RbAgO2 (C2/c), selenium dopant on an oxygen site, 1 in 16 by PBEsol → substitution energy E_sub 1.17 eV
Bi3PS3 (P21/m), (010) surface, 10.2 Å film by N12-SX → E_vac − E_VBM 4.81 eV